Zn substituting for Ga (12-fold site) in CaPtGa5 in P4/mmm (1 in 20) was studied in DFT-LDA (remark: doubtful: it includes the strain energy of another functional's geometry), where its energy of substitution equals 0.25 eV. A Ca-for-Sr substitution (Ca$_\text{Sr}$) (next to 4 In and 3 Sn) in Sr-In-Sn compound Sr$_2$InSn in P2$_1$/m (1 out of 16) was studied in HSE06 hybrid DFT, where its energy of substitution equals 0.11 eV. Within mBEEF, a Br-for-S substitution (Br$_\text{S}$) in PdAsS in P2$_1$3 (1 out of 8) (remark: doubtful: it includes the strain energy of another functional's geometry) is found to have an energy of substitution of 0.82 eV. Within DFT (PBEsol), a Zn-for-Pt substitution (Zn$_\text{Pt}$) in L12 Pt$_3$Ag in Pm-3m (1 out of 24) is found to have an energy of substitution of -0.75 eV. A Pt-for-Si substitution (Pt$_\text{Si}$) in wurtz-stannite Cu$_2$CdSiS$_4$ (1 out of 4) was studied in r²SCAN+rVV10, where its energy of substitution equals 3.05 eV. A Te-for-Sb substitution (Te$_\text{Sb}$) in InGaPSb in P3m1 (1 out of 9) was studied in vdW-DF3-opt1 (remark: doubtful: it includes the strain energy of another functional's geometry), where its energy of substitution equals 0.04 eV. A vanadium-for-Ti substitution in MgAgAs-type TiPtGe (1 out of 8) was studied in DFT (PBEsol), where its energy of substitution equals 1.82 eV. Within SevenNet-0 (machine-learned potential), a Ni-for-Co substitution (Ni$_\text{Co}$) (16-fold site) in Zr-Co compound ZrCo$_5$ in F-43m (1 out of 20) is found to have an energy of substitution of -0.28 eV. Within HSE06+D3(BJ), an O-for-S substitution (O$_\text{S}$) in 1T-niobium disulphide in P-3m1 (1 out of 18) (remark: doubtful: it includes the strain energy of another functional's geometry) is found to have an energy of substitution of -1.57 eV. A Br-for-Se substitution (Br$_\text{Se}$) (next to 4 Ca) in barium calcium magnesium selenide BaCa$_2$MgSe$_4$ in Cmcm (1 out of 16) was studied in r²SCAN+SOC (remark: doubtful: it includes the strain energy of another functional's geometry), where its energy of substitution equals 0.70 eV. Al substituting for Mg in MgAgCl3 in P-31m (1 in 6) was studied in DFT-LDA (remark: doubtful: it includes the strain energy of another functional's geometry), where its energy of substitution equals 2.93 eV. A Rh-for-Zn substitution (Rh$_\text{Zn}$) in InGaZnO$_4$ (IGZO) in R3m (1 out of 7) was studied in DFT (PBEsol), where its energy of substitution equals 4.09 eV. Within r2SCAN meta-GGA, a Pb-for-Sb substitution (Pb$_\text{Sb}$) (site 1 of 2) in Ca$_8$Sb$_5$Te in I-4 (1 out of 10) is found to have an energy of substitution of 1.59 eV. A Sb-for-Se substitution (Sb$_\text{Se}$) (site 3 of 3) in zirconium tin selenide ZrSn$_2$Se$_6$ in P-3m1 (1 out of 24) was studied in DFT-LDA (remark: doubtful), where its energy of substitution equals 1.42 eV. Pt substituting for Au in CaAu4Cd2 in I4/mmm (1 in 16) was studied in r2SCAN meta-GGA, where its energy of substitution equals -0.12 eV. A Mg-for-Co substitution (Mg$_\text{Co}$) in manganese cobalt germanide MnCoGe in P6$_3$/mmc (1 out of 12) was studied in r2SCAN meta-GGA (remark: doubtful), where its energy of substitution equals 1.08 eV. A vanadium-for-Mn substitution in MnFeIr$_2$Co$_2$Ga$_2$ in P-4m2 (1 out of 4) was studied in DFT (PBEsol), where its energy of substitution equals -0.47 eV. Pt substituting for Ni in Y12Ni6Sn in Im-3 (1 in 12) was studied in SevenNet-0 (machine-learned potential), where its energy of substitution equals -1.62 eV. Al substituting for Sn in Cs2SrSn2S4 in C2/m (1 in 6) was studied in r²SCAN+SOC (remark: doubtful: it includes the strain energy of another functional's geometry), where its energy of substitution equals -0.58 eV. Within r2SCAN meta-GGA, a N-for-C substitution (N$_\text{C}$) in yttrium manganese gold carbide Y$_2$MnAuC in P4/mmm (1 out of 6) is found to have an energy of substitution of -2.32 eV. A Sr-for-Y substitution (Sr$_\text{Y}$) in YB$_4$ (yttrium tetraboride) in P4/mbm (1 out of 8) was studied in r²SCAN+SOC (remark: doubtful: it includes the strain energy of another functional's geometry), where its energy of substitution equals 1.51 eV. A Mo-for-Zr substitution (Mo$_\text{Zr}$) in Zr$_2$MnIr$_2$NiAl$_2$ in P-4m2 (1 out of 8) was studied in DFT (PBEsol), where its energy of substitution equals 1.37 eV. Zn substituting for Al (site 3 of 4) in GaAl4P2As3 in Cm (1 in 12) was studied in DFT (PBEsol), where its energy of substitution equals 1.28 eV. Within r2SCAN meta-GGA, Li substituting for Si (site 1 of 2) in SiO2 in P212121 (1 in 8) is found to have an energy of substitution of 11.02 eV.